Calculated properties

| Compound | Space group | Case | Functional | Work function φ [eV] | measured |
|---|---|---|---|---|---|
| Hf4ON | P21/c | (100) surface | r2SCAN | 3.8 | - |
| Ca2PbGe2(110) surface | P4/mbm, no. 127 | - | r2SCAN | 3.5 | - |
| MnFe4Ga | P-1 | (10-3) surface | r2SCAN | 4.6 | - |
| Ba3Sn5(110) surface | Cmcm, no. 63 | - | r2SCAN | 2.9 | - |
| Tb2Co2In | Cmmm | (111) surface | r2SCAN | 3.8 | - |
| ZrAuGa(0001) surface | P-6m2, no. 187 | - | PBEsol | 3.1 | - |
| IrCu2Ga7 | P4/mnc | (111) surface | r2SCAN | 4.3 | - |
| HfZr2C2(10-1) surface | C2/m, no. 12 | - | r2SCAN | 3.4 | - |
| face-centered cubic samarium(331) surface | - | - | r2SCAN | 3.0 | Sm (rhombohedral, R-3m): work function 2.7 eV |
| MgAg3Al(11-4) surface | P21/c, no. 14 | - | r2SCAN | 4.2 | - |
| Co2ZnGe(110) surface | Fm-3m, no. 225 | - | r2SCAN | 4.8 | - |
| Sc4Pd2In5(10-3) surface | P2/m, no. 10 | - | r2SCAN | 3.9 | - |
| Mn2Co3Ga(110) surface | Cmmm, no. 65 | - | r2SCAN | 4.1 | - |
| Sc3P2S(105) surface | Immm, no. 71 | - | r2SCAN | 3.4 | - |
| Fe2Pt3Al(103) surface | P4/mmm, no. 123 | - | r2SCAN | 4.9 | - |
| Ti2Cu3 | P4/nmm | (001) surface | r2SCAN+rVV10 | 4.8 | - |
| Ti3CN2(105) surface | Immm, no. 71 | - | r2SCAN | 2.9 | - |
| Bi2InSe4(0001) surface | R-3m, no. 166 | - | r2SCAN+rVV10 | 4.9 | - |
| ditantalum silicide(111) surface | I4/mcm, no. 140 | - | r2SCAN | 4.1 | - |
| 1T-lithium titanium disulfide(10-12) surface | - | - | r2SCAN+rVV10 | 4.1 | - |
| CaZn2Ge2(114) surface | I4/mmm, no. 139 | - | r2SCAN+rVV10 | 4.0 | - |
| HfFeGe(10-11) surface | P-62m, no. 189 | - | r2SCAN | 3.6 | - |
| In2S | R-3m | (10-11) surface | r2SCAN+rVV10 | 3.8 | - |
| cobalt digermanide(111) surface | Cmce, no. 64 | ISPIN = 1 | r2SCAN | 4.6 | - |
| Zr3ON(001) surface | C2/m, no. 12 | - | r2SCAN | 4.1 | - |
| YRhGa | Pnma | (101) surface | r2SCAN | 3.1 | - |
| TaNiP2(210) surface | Pnma, no. 62 | ISPIN = 1 | r2SCAN | 4.6 | - |
| SrNi2As2(105) surface | I4/mmm, no. 139 | ISPIN = 1 | r2SCAN | 3.2 | - |
| L10 MnGa(110) surface | P4/mmm, no. 123 | - | r2SCAN | 4.4 | - |
| NaPt3Ga2(30-31) surface | P6/mmm, no. 191 | - | r2SCAN | 4.3 | - |
| Zr2Ni2Cu | Immm | (013) surface, no spin | r2SCAN | 3.8 | - |
| Y2Ge(10-10) surface | P-62m, no. 189 | - | r2SCAN+rVV10 | 3.1 | - |